First-principles data

WC predicts that La₂NiAgZn(001) surface (P2₁/m) (6.9 Å film) has a workfunction of 2.5 eV.
TASK predicts that the (10-10) surface of CaTaN2 (R-3m) (4.5 Å film) has a workfunction of 2.3 eV.
HSE06 gives a substitutional Be impurity at the Sn site (BeSn) in MnSn₂ (I4/mcm) (1 in 16) (remark: doubtful) a substitution energy E_sub of 1.1 eV.
vdW-DF3-opt2 predicts that a neutral interstitial H atom (Hᵢ) in Mg₂RhIn₃ (Pmma) (24-atom cell) has a D(E) averaged from about 0.4 eV below to about 0.4 eV above E_F of 0.318 states/eV per atom.
PBEsol predicts that a neutral Nb-site vacancy (VNb) (site 1 of 2) in NbC (P6₃/mmc) (48-atom cell, Nb-rich) has an energy of formation of 5.1 eV.
TASK gives NaPSe₃(110) surface (C2/m) (12.0 Å film) a calculated E_g of 2.1 eV.
GAM gives KBiSeTe(11-20) surface (R3m) (10.9 Å film) an EA of 3.2 eV.
r2SCAN+rVV10 gives Al substituting for Ni (11-fold site) in Ni2Sn (P63/mmc) (1 in 24) (remark: doubtful: it includes the strain energy of another functional's geometry) a substitution energy E_sub of 1.0 eV.
GW (G0W0 from PBEsol) predicts that K₄BiSb₃S₄Se₄ (Cm) has a calculated E_g of 1.4 eV.
HSE06 predicts that BaAu₂(110) surface (I4₁/amd) (4.7 Å film) (remark: doubtful: the k-mesh, or the interpolation on it, may be too coarse) has a D(E) averaged from about 0.2 eV below to about 0.2 eV above E_F of 0.215 states/eV per atom.
PBEsol predicts that Ca substituting for K in CsKO2 (C2/c) (1 in 8) has a substitution energy E_sub of -0.6 eV.
r2SCAN+rVV10 predicts that SnGeSe₂ (P2₁/m) has an atomic volume of 26 A^3/atom.
PBEsol gives La₆Sn₃O₂ (I4/mmm) a lowest zone-center optical phonon frequency (negative if imaginary) of 39.91 cm⁻¹.
HSE06 predicts that Zr₆C₅ (C2/m) has a calculated E_g of 0.0 eV.
PET-OMat-S (machine-learned potential) predicts that the (100) surface of Ca2HfO4 (Pbam) (5.7 Å film) has a surface formation energy of 1.4 J/m².
r2SCAN predicts that a neutral Ca vacancy in Ca2Ni4ZnP3 (P-4m2) (30-atom cell) has a mean outward relaxation of the nearest neighbours around the defect of -0.036 angstrom and a displacement d_max of the most displaced host atom of 0.172 angstrom.
LDA predicts that ScCu₂Al₃ (P6/mmm) has a D(E) averaged from about 0.4 eV below to about 0.4 eV above E_F of 0.317 states/eV per atom.
TASK predicts that the (010) surface of Y2PtSi (Amm2) (4.0 Å film) has an EA of 0.9 eV.
optB88-vdW gives PdAl₂ (Fm-3m) (remark: doubtful) a D(E) averaged from about 0.4 eV below to about 0.4 eV above E_F of 0.339 states/eV per atom.
PBEsol predicts that a neutral Ir-on-Ni antisite in LaIr3Ni2 (P6/mmm) (36-atom cell) has a D(E) averaged from about 0.4 eV below to about 0.4 eV above E_F of 0.928 states/eV per atom.
PET-MAD-S 1.6 (machine-learned potential) gives InAl₅SbAs₅ (Pm) a bulk modulus B_0 of 62 GPa.
HSEsol gives Ag₄Zn(001) surface (C2/m) (9.0 Å film) (remark: doubtful) a D(E) averaged from about 0.2 eV below to about 0.2 eV above E_F of 0.258 states/eV per atom.
r2SCAN predicts that SiGe (R3m) has an a-axis lattice constant of 3.925 angstrom and a length of lattice vector c of 76.86 angstrom.
MACE-MPA-0 (machine-learned potential) predicts that Pb substituting for Al (5-fold site) in Al2SiO5 (Pnnm) (1 in 8) has a substitution energy E_sub of 7.4 eV.
HSE06 predicts that Sc₂Zr₃N₄(10-10) surface (P-3m1) (8.3 Å film) has a calculated E_g of 0.0 eV.
PBEsol gives the (110) surface of ZrIrGa2 (Cmcm) (7.7 Å film) a surface formation energy of 2.2 J/m².
LAK predicts that a substitutional Pb impurity at the In site (PbIn) in K₂NaInSb₂ (Cmce) (1 in 4) (remark: doubtful) has a total magnetization of the cell of 1 Bohr magnetons.
EAM (force field) predicts that FePtNi₂ (Pm) has a polycrystalline shear modulus in the Voigt-Reuss-Hill approximation of 56.71 GPa, a Young's modulus E in the Hill approximation of 154.9 GPa, a Hill-averaged Poisson ratio of 0.366, a longitudinal acoustic velocity (polycrystalline average) of 4.508 km/s, a v_t (polycrystal) of 2.072 km/s and a Debye temperature from elastic constants of 307.3 K.
optPBE-vdW gives a neutral Al-on-Hf antisite in Hf2NbAl (P4/mmm) (32-atom cell, from the pure elements) (remark: doubtful: it includes the strain energy of another functional's geometry) an energy of formation of -0.5 eV.
r2SCAN+SOC predicts that a substitutional Y impurity at the La site (YLa) (15-fold site) in La₄Pd₂Sn₅ (C2/m) (1 in 12) (remark: doubtful: it includes the strain energy of another functional's geometry) has a substitution energy E_sub of 0.4 eV.
HSE06 predicts that a substitutional S impurity at the Cl site (SCl) in K₄HClBr₂ (P2/m) (1 in 4) has an a-axis lattice constant of 7.874 angstrom, a cell parameter along the b axis of 4.548 angstrom, a length of lattice vector c of 7.794 angstrom, an avg. dopant–NN distance (6 neighbors) of 3.211 angstrom and a ΔV_atom/V_atom of 0.631 %.
evGW0@PBEsol predicts that Ge substituting for Sn in K2PbSn2Se4 (C2/m) (1 in 12) has a calculated width of the largest electronic gap close to E_F of 1.229 eV and a calculated energy gap between occupied and unoccupied states of 1.229 eV.